Simulation summary

According to r²SCAN, an O atom (neighbours Zn at 1.82 Å (which has 3 O), Ga at 1.84 Å (4 O), Zn at 1.94 Å (4 O); 2.92 Å from the defect) at an O vacancy holding one H (charge -1; as H on metal; the missing O was bonded to 1 Ga and 2 Zn; nearest metals Ga at 1.8 Å, Zn at 2.3 Å, Zn at 2.7 Å, In at 3.1 Å and Ga at 3.8 Å) in a-InGaZnO4 at a low density of 4.75 g/cm³ (remark: not checked against measurements; a learned potential made the glass; metals trap two of the electrons, and in HSE06 such forms are almost never as stable as charge +1; without the cell's charged background, about 0.2 eV higher per unit of positive charge; with the core hole its sign may differ) has an O 1s binding energy shift without final-state effects, relative to the O average in the defect-free film of -0.20 eV and an O 1s BE shift (initial state only, same atom, defective minus pristine) of -0.95 eV.